First-principles data

Formula	Symmetry	Case	Theory	Remark	IP [eV]
chalcopyrite CuBS<sub>2</sub>	-	(1 0 3) facet, half a layer of S termination above Cu, from the bulk band edges	r²SCAN	-	5.83
rubidium dodecahydro-closo-dodecaborate	Fm-3	(1 1 1) facet, 3 H termination above Rb, from the bulk band edges	HSE06	-	7.47
Sc<sub>3</sub>WO<sub>7</sub>	C222<sub>1</sub>	(1 1 0) facet, half a layer of O termination above 2 O, O, Sc<sub>2</sub>W<sub>2</sub>, O, 2 O, 2 O and 2 O, from the bulk band edges	r2SCAN+U	-	6.00
LaS2	Pnma	(201) surface, ending in S over S and 2 S, from the bulk band edges	r²SCAN	-	4.72
Ge<sub>7</sub>Si<sub>25</sub>	P1	(0 0 1) facet, GeSi<sub>3</sub> termination above GeSi<sub>3</sub> and 4 Si, from the bulk band edges	HSE06	-	5.31
SrTe<sub>3</sub>O<sub>8</sub>	P4<sub>2</sub>/m	(1 0 0) facet, half a layer of O termination above O and 2 O, from the bulk band edges	r²SCAN	-	7.66
MnSn<sub>4</sub>Te<sub>5</sub>	I4	(1 0 0) facet, Te termination above Sn, from the bulk band edges	r2SCAN+rVV10	-	4.18
LaAsTe	Pnma	(101) surface, ending in LaTe over Te, from the bulk band edges	HSE06	-	4.15
Y<sub>3</sub>VO<sub>7</sub>	C222<sub>1</sub>	(0 0 1) facet, O termination above O and YV, from the bulk band edges	HSE06	-	7.16
Ca3Si8P14	P21/c	(010) surface, ending in Ca over P, from the bulk band edges	HSE06	-	4.25
Ga2GeO4	Ama2	(100) surface, ending in half a plane of GeO over O, from the bulk band edges	HSE06	-	7.52
Yb<sub>2</sub>O<sub>2</sub>(CN<sub>2</sub>)	P-3m1	(01-11) facet, O termination above N, from the bulk band edges	HSE06	-	6.56
Ba<sub>2</sub>CrO<sub>5</sub>	C2/m	(1 0 0) facet, O termination above Cr, from the bulk band edges	HSE06	-	6.40
double perovskite Ba<sub>2</sub>ZnMoO<sub>6</sub>	-	(1 1 1) facet, half a layer of Zn termination above BaO<sub>3</sub>, from the bulk band edges	r²SCAN	-	4.79
Pr3SbO7	Cmcm	(201) surface, ending in O (out of PrSbO2) over PrO (out of PrO2), O, PrO (out of PrO2) and PrSbO2, from the bulk band edges	r²SCAN	4f levels left out	6.39
CuCd<sub>2</sub>GaSe<sub>4</sub>	I-42m	(1 1 0) facet, Cd<sub>2</sub>Se<sub>2</sub> termination above CuGaSe<sub>2</sub>, from the bulk band edges	HSE06	-	5.91